DFT results

SnGe4Te5 (Cm, no. 8)
functional: PBEsol
min. Te–1NN distance: 2.837 angstrom
maximum first-shell bond length around tellurium: 3.235 angstrom

Sb2STe2 (Cm)
functional: r2SCAN+D3(BJ)
min. Te–1NN distance: 2.803 angstrom
maximum first-shell bond length around tellurium: 3.322 angstrom

In2GaTeSe2 (Cm, no. 8)
functional: HSE06+D3
min. Te–1NN distance: 2.656 angstrom
maximum first-shell bond length around tellurium: 2.802 angstrom

Bi4S3Te3 (Cm, no. 8)
functional: r2SCAN+D3(BJ)
min. Te–1NN distance: 3.011 angstrom
maximum first-shell bond length around tellurium: 3.022 angstrom

C5H8Te3 (C2/c, no. 15)
functional: HSE06+D3
min. Te–1NN distance: 2.013 angstrom
maximum first-shell bond length around tellurium: 2.174 angstrom